DFT results

Ge-doped t-ZrO2 (P42/nmc) at 12.5% of cation sites, with dopants filling successive neighbouring cation planes perpendicular to the polar-phase c axis, stress-free, Zr28Ge4O64 cell
functional: r2SCAN
remark: the same calculation in r2SCAN+rVV10 missed its lab check; the tetragonal cell is distorted, and is tetragonal only on average
tr(ε^S)/3 (static, relative): 36.6
minimum principal static dielectric constant (clamped, constant strain): 18.7
intermediate principal static κ at fixed strain: 42.9
highest principal static relative permittivity at constant strain: 48.3

HfO2 in the monoclinic P21/c structure with 1.56% O-site vacancies, uncompensated, clamped to the polar phase's (001) plane at +2% biaxial strain, in its own lowest orientation, Hf32O63 cell
functional: r2SCAN+rVV10
remark: not checked against measurements
tr(ε^S)/3 (static, relative): 17.3
clamped static ε_⊥ with the long axis and the twofold axis in-plane: 19.8
one third of the trace of the optical dielectric tensor: 4.70
minimum principal static dielectric constant (clamped, constant strain): 14.4
intermediate principal static κ at fixed strain: 17.4
highest principal static relative permittivity at constant strain: 19.9

Zr-substituted HfO2 (monoclinic, P21/c) with a Zr cation fraction of 75%, stress-free, one quasi-random Zr24Hf8O64 cell
functional: HSE06
tr(ε^S)/3 (static, relative): 18.6
minimum principal static dielectric constant (clamped, constant strain): 15.7
intermediate principal static κ at fixed strain: 19.2
highest principal static relative permittivity at constant strain: 21.0

Ca-substituted m-phase ZrO2 (P21/c) with a Ca cation fraction of 6.25% and a compensating O-vacancy fraction of 3.12%, clamped to the polar phase's (001) plane at -2% biaxial strain, in its own lowest orientation, one quasi-random Zr30Ca2O62 cell
functional: r2SCAN
remark: not checked against measurements
tr(ε^S)/3 (static, relative): 18.9
static relative permittivity perpendicular to the film plane, strain held fixed, long axis along the normal and twofold axis lying in the plane: 16.5
one third of the trace of the optical dielectric tensor: 4.72
minimum principal static dielectric constant (clamped, constant strain): 16.3
intermediate principal static κ at fixed strain: 19.7
highest principal static relative permittivity at constant strain: 20.7

Ge-substituted Hf0.5Zr0.5O2 (monoclinic, P21/c) with a Ge cation fraction of 6.25%, clamped to the polar phase's (001) plane at -2% biaxial strain, in its own lowest orientation, one quasi-random Hf15Zr15Ge2O64 cell
functional: LDA
remark: not checked against measurements
tr(ε^S)/3 (static, relative): 17.9
static relative permittivity perpendicular to the film plane, strain held fixed, long axis along the normal and twofold axis lying in the plane: 15.2
one third of the trace of the optical dielectric tensor: 5.16
minimum principal static dielectric constant (clamped, constant strain): 15.0
intermediate principal static κ at fixed strain: 18.9
highest principal static relative permittivity at constant strain: 19.9

Si-doped t-HfO2 (P42/nmc, 3.12% Si on cation sites), stress-free, one quasi-random Hf31SiO64 cell
functional: HSE06
remark: the same calculation in r2SCAN+rVV10 missed its lab check; the tetragonal cell is distorted, and is tetragonal only on average; the cell is held, and may deform if free; functionals disagree widely
tr(ε^S)/3 (static, relative): 26.1
minimum principal static dielectric constant (clamped, constant strain): 17.8
intermediate principal static κ at fixed strain: 27.9
highest principal static relative permittivity at constant strain: 32.5

perovskite SrTiO3 with 1 La for Sr and 1 Al for Ti in 4 formula units, lowest arrangement found, (111) film at 0% biaxial strain, space group P1, pseudocubic axes a ≤ b ≤ c, single domain at 0 K and fixed strain
functional: LDA
remark: the same calculation in r2SCAN+rVV10 missed its lab check; a very soft mode makes the permittivity uncertain normal to the film; functionals disagree on how polar it is; for one orientation of the dopants; the cell is polar, so this may be a frozen ferroelectric's response; omits the quantum motion that keeps real SrTiO3 non-polar
orientationally averaged static dielectric constant: 95.2
out-of-plane static κ: 89.9
static k-value in the a direction: 79.5
ε_b(0): 153
static dielectric tensor component ε_cc: 53.1

monoclinic (P21/c) Hf0.5Zr0.5O2 with Al on 6.25% of the cation sites, Sc on 6.25% of the cation sites and compensating vacancies on 3.12% of the O sites, stress-free, one quasi-random Hf14Zr14Al2Sc2O62 cell
functional: PBEsol
tr(ε^S)/3 (static, relative): 19.1
minimum principal static dielectric constant (clamped, constant strain): 16.2
intermediate principal static κ at fixed strain: 19.6
highest principal static relative permittivity at constant strain: 21.5